formula, space group, case, functional, remark, result, lab value
tetragonal AgCl2Li, I-42d, "neutral point defect Li(Ag), pure-element reservoirs, 32-atom supercell", SevenNet-0 (machine-learned potential), -, E_form -2.68 eV, -
triclinic AgBaF5, P-1, -, DFT-PBEsol, -, incompressibility 24 GPa, -
tetragonal La2PSb2Sc2, I4/mmm, -, r2SCAN-L, -, average DOS within approximately ±0.2 eV of the Fermi level 0.923 states/eV per atom, -
monoclinic CdO3Zn2, Cc, "(010) face, 10.1 Å slab", HISS, -, E_vac − E_VBM 6.87 eV, -
orthorhombic GaSbSr, Pnma, -, DFT-PBEsol, -, elastic-constant Debye temperature TD 199.8 K, -
monoclinic Ge2Sn, Cm, -, AM05, "doubtful: the average over energy may be far from the value at the Fermi level itself, and can even change the other way", average DOS within approximately ±0.4 eV of the Fermi level 0.126 states/eV per atom, -
Ta2WMoP4, P-6m2, "(11-20) surface, 8.1 Å film", mBEEF, -, electron work function 4.44 eV, -
tetragonal Al2NiPt2Ru3, P4/mmm, -, PET-OMat-S (machine-learned potential), -, volume 13.8 Å³ per atom, -
rhombohedral AlCTi3, R-3m, "point defect Pd(Al), site fraction 1/7", DFT-r2SCAN, -, ΔE_sub -0.10 eV, -
orthorhombic CdTe3Zn2, Imm2, -, vdW-DF2, -, conduction-band effective mass 0.05 m_e, -
BaPbTa15O32, R3, -, DFT (LDA), doubtful: it includes the strain energy of another functional's geometry, heat of formation -3.03 eV per atom, -
IrNi4, -, "(100) surface slab, t_film ≈ 8 Å, surface ∥ parent {310}_cubic, outermost Ni → Fe", HISS, -, computed E_gap 0.00 eV, -
monoclinic Al4C5Zr2, C2/m, "point defect Pb(Al) (site 1 of 2), site fraction 1/12", DFT-r2SCAN, -, average DOS within approximately ±0.4 eV of the Fermi level 0.103 states/eV per atom, -
monoclinic AgBr2Cl6Cu3, Cm, -, SevenNet-0 (machine-learned potential), doubtful: it includes the strain energy of another functional's geometry, heat of formation -0.48 eV per atom, -
monoclinic Cd3Mg2Te6Zn, Cm, "neutral point defect V(Mg) (site 2 of 2), simulation box of 36 atoms", DFT-HSE06, -, computed width of the largest electronic gap close to EF 1.986 eV; computed occupied-unoccupied gap 0.000 eV, -
InSnCrF6, P3, "sheet, 1 layer", DFT-HSE06, doubtful, electron affinity (EA) 4.41 eV, -
monoclinic F8LaPd2, C2/m, "point defect Rh(Pd), site fraction 1/6", DFT-PBEsol, "doubtful: the cells may be in different spin or electronic states, so their differences needn't come from the stated change", ΔE_sub -0.61 eV, -
W2TiVO8, P2/m, "neutral O vacancy (next to 2 Ti and 1 W), 24-atom cell, from the pure elements", DFT-r2SCAN, not the ground state, E_form 6.30 eV, -
trigonal Al9Pd13, P-3m1, -, SCAN+rVV10, -, average DOS within approximately ±0.4 eV of the Fermi level 0.299 states/eV per atom, -
TiTaMoAl, P4mm, -, DFT-PBEsol, -, average DOS within approximately ±0.4 eV of the Fermi level 0.561 states/eV per atom, -
MgHgZn2Te4, P3m1, "(11-20) surface, 11.0 Å film", SCAN+rVV10, doubtful: it includes the strain energy of another functional's geometry, surface formation energy 0.30 J/m^2, -
orthorhombic GeSi2Ti2V, Cmmm, -, DFT-PBEsol, -, average DOS within approximately ±0.2 eV of the Fermi level 0.603 states/eV per atom; G_Hill 51.49 GPa; isotropic Young's modulus in the Voigt–Reuss–Hill (VRH) scheme 138.4 GPa; VRH Poisson's ratio 0.344; polycrystalline longitudinal elastic wave velocity vl 6.319 km s⁻¹; polycrystalline transverse sound velocity 3.080 km s⁻¹, -
orthorhombic CdCsPrSe3, Cmcm, -, DFT-PBEsol, -, average DOS within approximately ±0.4 eV of the Fermi level 0.938 states/eV per atom; spin polarization near the Fermi level 99.99 %; largest local spin magnetic moment μ_spin 2.034 μ_B, -
tetragonal Al2Au2Y, I4/mmm, "(100) face, 10.2 Å slab", DFT-PBEsol, -, electron work function 4.35 eV, -
Ca2Ge3O8, C2/m, "(110) surface, 15.4 Å film", r2SCAN+D3(BJ)-ATM, -, E_vac − E_VBM 7.02 eV, -
monoclinic Te2V, -, -, rev-vdW-DF2, -, heat of formation -0.33 eV per atom, -
monoclinic K2O5Ti2, C2/m, "(010) face, 5.7 Å slab", DFT-r2SCAN, -, E_vac − E_VBM 5.66 eV, -
CsCl-type InPd, -, "point defect W(In), site fraction 1/16", r2SCAN+SOC, -, ΔE_sub 3.27 eV, -
tetragonal Fe4NiPd4, I4/mmm, "(001) face, 7.2 Å slab", DFT-HSE06, "doubtful: the run may have ended in a false, metastable or unconverged electronic or spin state", average DOS within approximately ±0.2 eV of the Fermi level 0.272 states/eV per atom; spin polarization near the Fermi level -21.54 %, -
tetragonal ordered MgS0.5Se0.5, I-42d, "(110) face, 8.2 Å slab", HISS, -, E_vac − E_VBM 7.22 eV, -
Mo4Al3SiGe4, Imm2, -, DFT-r2SCAN, -, heat of formation -0.21 eV per atom, -
hexagonal AsFeMn, P-62m, -, DFT-HSE06, -, average DOS within approximately ±0.4 eV of the Fermi level 0.367 states/eV per atom; spin polarization near the Fermi level -11.94 %; largest local spin magnetic moment μ_spin 3.704 μ_B, "AsFeMn (P4/nmm): ordered moment 3.6 μB (for Mn, neutron diffraction)"